DFT results

gas-phase electron-impact dissociative ionization e + MoF2Cl4 → MoFCl4⁺ + F + 2e by PBE0-D3(BJ)//ωB97X-D3(BJ) (remark: not checked against measurements) → thermochemical threshold energy at 0 K 12.10 eV
quartz (silica) in P3221, osmium-for-silicon substitution, charge +1, spin 1/2, about C2 symmetry, nucleus: Si with 4 O at 1.60 to 1.62 Å, 5.56 Å from the atom with the most spin, mean of 2 alike by PBEsol on HSE06 geometries (remark: the isotropic part lacks core polarization) → isotropic ²⁹Si hyperfine coupling a -0.46 MHz, axial ²⁹Si hyperfine coupling b (A∥ = a + 2b) -0.12 MHz